Compound & System & Functional & Remark & Energy of the initial state relative to the neutral passivated site alone and HCl in the gas [eV] \\
\hline
threefold-coordinated Ge atom bonded to two Ge and one O, close to the GeO$_2$/Ge(001) interface & 0.9 Å into the Ge from interface 1, total charge 0, reaction: among the atoms of Ge-H + HCl, a step that breaks Ge-H and O-H and forms Ge-Cl and H-H & HSE06 & one path at one site in one model; not checked against measurements & 0.65 \\